crystal; symmetry; functional; remark; density of states within about 0.2 eV of the Fermi level [states/eV per atom]
ordered W0.5Mo0.5Ge0.5Si1.5; Amm2; PW91; doubtful; 0.116